DFT results

cubic Laves phase SmRh₂ / PBEsol+SOC / density of states within about 0.4 eV of the Fermi level 2.814 states/eV per atom / largest spin moment on one atom 5.298 μB / largest orbital moment on one atom, in size 2.075 μB
Ta₂NbWS₈ (P6̄m2, no. 187), neutral sulfur-site vacancy (VS) (site 3 of 4), 36-atom cell / DFT (LDA) / density of states within about 0.4 eV of the Fermi level 0.471 states/eV per atom
CrCoAl₅ (P4/mmm, no. 123), neutral chromium-site vacancy (VCr), 28-atom cell / DFT (r2SCAN) / density of states within about 0.4 eV of the Fermi level 0.369 states/eV per atom / spin polarisation near the Fermi level 3.64 % / net spin moment of the cell 9.391 μB / largest spin moment on one atom 3.203 μB
CaAg₆Ga₄ (P6̄m2, no. 187), zinc substitutional on gallium (ZnGa) (10-fold site), 12.5% Zn / DFT-PBEsol / density of states within about 0.4 eV of the Fermi level 0.355 states/eV per atom
ordered Ba₀.₅Sr₀.₅ZnSn (P3̄m1, no. 164), neutral tin-site vacancy (VSn), 24-atom cell / DFT (LDA) / density of states within about 0.4 eV of the Fermi level 0.389 states/eV per atom
Ti₄NbAl₅ (Cm, no. 8), neutral titanium-site vacancy (VTi) (next to 9 Al and 3 Ti), 30-atom cell / DFT-PBEsol / density of states within about 0.4 eV of the Fermi level 0.802 states/eV per atom
IrCuZn6 (Pmm2), Ni substituting for Cu, 1 in 4 / HSE12 / density of states within about 0.4 eV of the Fermi level 0.218 states/eV per atom
CrNi₃ (P6₃/mmc, no. 194) / DFT-PBEsol / density of states within about 0.4 eV of the Fermi level 1.272 states/eV per atom / largest spin moment on one atom 1.608 μB
Ca₂PdIn (P4/mmm, no. 123), cadmium substitutional on indium (CdIn), 1 in 8 / DFT (r2SCAN) / density of states within about 0.4 eV of the Fermi level 0.483 states/eV per atom
MgLaCuGa (F4̄3m, no. 216), neutral gallium-site vacancy (VGa), 32-atom cell / DFT (r2SCAN) / density of states within about 0.4 eV of the Fermi level 0.444 states/eV per atom
rhombohedral barium bismuth oxide / optPBE-vdW / density of states within about 0.4 eV of the Fermi level 0.070 states/eV per atom
ordered GaSb₀.₇₅As₀.₂₅ (Cm, no. 8) / rev-vdW-DF2 / density of states within about 0.4 eV of the Fermi level 0.057 states/eV per atom
MnFeSi₂ (P4/mmm, no. 123), neutral manganese-on-iron antisite defect (MnFe), 32-atom cell / DFT-PBEsol / density of states within about 0.4 eV of the Fermi level 0.737 states/eV per atom / spin polarisation near the Fermi level -8.53 % / net spin moment of the cell 2.001 μB / largest spin moment on one atom 0.308 μB
Na₁₆Ba₆N (Im3̄m, no. 229), neutral sodium-site vacancy (VNa) (6-fold site), 46-atom cell / hybrid DFT (HSE06) / density of states within about 0.4 eV of the Fermi level 0.670 states/eV per atom
CuSbSe (P2₁3, no. 198) / DFT (LDA) / density of states within about 0.4 eV of the Fermi level 0.462 states/eV per atom
HfZr₃NbN₅ (I4mm, no. 107), neutral hafnium-site vacancy (VHf), 50-atom cell / DFT (r2SCAN) (remark: doubtful: the cells may differ in a second way, such as a distortion that only some of them made, so their differences needn't come from the stated change) / density of states within about 0.4 eV of the Fermi level 0.317 states/eV per atom
LaYPd5Ga2 (P4/mmm), Pb substituting for Ga, 1 in 8 / optB88-vdW / density of states within about 0.4 eV of the Fermi level 0.494 states/eV per atom
Be4B (P4/nmm), Zn substituting for Be (11-fold site), 12.5% Zn / r2SCAN+D4 / density of states within about 0.4 eV of the Fermi level 0.095 states/eV per atom
Ca₂Ni₃ZnSi₄ (P4̄m2, no. 115) / OFR2 / density of states within about 0.4 eV of the Fermi level 0.444 states/eV per atom
ScFe4Ga (F-43m), Cu substituting for Fe, 1 in 16 / BEEF-vdW / density of states within about 0.4 eV of the Fermi level 0.873 states/eV per atom / spin polarisation near the Fermi level -26.55 % / net spin moment of the cell 27.22 μB / largest spin moment on one atom 2.027 μB
La₂Au₄Ga₃Sb (P4̄m2, no. 115), tin substitutional on antimony (SnSb), 1 in 4 / DFT-PBEsol / density of states within about 0.4 eV of the Fermi level 0.498 states/eV per atom
Ag₄In₅ (C2/m, no. 12) / SCAN+rVV10 / density of states within about 0.4 eV of the Fermi level 0.300 states/eV per atom
Ti₃NbGe₈ (C222, no. 21), zirconium substitutional on titanium (ZrTi) (site 2 of 2), 1 in 6 / DFT-PBEsol / density of states within about 0.4 eV of the Fermi level 0.319 states/eV per atom
Au4In3Sn3Sb2 (Cm), neutral Sn-on-In antisite (site 3 of 3), 36-atom cell / hybrid DFT (HSE06) / density of states within about 0.4 eV of the Fermi level 0.343 states/eV per atom
Ag₃AsO₄ (silver orthoarsenate) (P4̄3n, no. 218), mercury substitutional on silver (HgAg), 16.7% Hg / rev-vdW-DF2 / density of states within about 0.4 eV of the Fermi level 0.116 states/eV per atom
Pt₂Au₄GaSn₅ (P1, no. 1), middle pair / DFT-PBEsol / density of states within about 0.4 eV of the Fermi level 0.393 states/eV per atom / interaction energy of the pair (negative for attraction) 0.028 eV
Y₃AlN (Cmcm, no. 63), (110)-oriented surface, 10.2 Å film / r2SCAN+SOC / density of states within about 0.4 eV of the Fermi level 0.695 states/eV per atom
ZrTiPt2Si2 (Pmc21) / v2-sregTM / density of states within about 0.4 eV of the Fermi level 0.364 states/eV per atom
YB (R3̄m, no. 166), gallium substitutional on boron (GaB), 1 in 14 / HISS / density of states within about 0.4 eV of the Fermi level 0.522 states/eV per atom
Nb2TiC3 (C2/m), O substituting for C (site 1 of 2), 1 in 18 / optPBE-vdW / density of states within about 0.4 eV of the Fermi level 0.326 states/eV per atom
YLu₇N₄Bi₄ (I4̄2m, no. 121) / DFT (r2SCAN) / density of states within about 0.4 eV of the Fermi level 0.084 states/eV per atom / energy of mixing from Y2NBi and Lu2NBi in the P4/nmm structure 8.981 meV/atom
Mg₅Zn (R32, no. 155), mercury substitutional on zinc (HgZn), 1 in 8 / DFT (r2SCAN) (remark: doubtful) / density of states within about 0.4 eV of the Fermi level 0.301 states/eV per atom